First-principles data

We ran DFT-r2SCAN on the (10-10) Cu3Co2Zr3 surface [P-62m, hexagonal] (5.7 Å thick film) and found that its surface energy is 2.26 J/m². We ran DFT (LDA) on Br substituting for I in Mo3S3I [R-3] (1 in 4) (remark: doubtful: it includes the strain energy of another functional's geometry) and found that its substitution energy is -0.45 eV. When the (100) ZnNi2La2 surface [Immm, orthorhombic] (6.5 Å thick film) is calculated with DFT-r2SCAN, the density of states within about 0.2 eV of the Fermi level is 0.773 states/eV per atom. We ran DFT-PBEsol on CuPd5In2SnSb [Pm] and found that its volume is 18.2 Å³ per atom.